Computed values

SiO₂(101) surface in the α-cristobalite phase with a silanol number of 4.9 OH/nm² (single silanols), etch step (*O)SiF3 + NH3(g) → *OH + SiF3(NH2)(g) (NH3 breaking the last Si-O back bond; once the site has reacted with 2 HF), lateral cell size: 1.63 nm² | r2SCAN+rVV10 | vacuum-aligned highest occupied level of the product slab, free of gaseous products -7.79 eV | lowest unoccupied orbital energy ε_LUMO of the slab relative to E_vac (post-step, any volatile product removed) -1.35 eV | outward dipole difference per cell, μ_final − μ_initial, between the surfaces after and before the step, with any gaseous product desorbed 0.36 e Å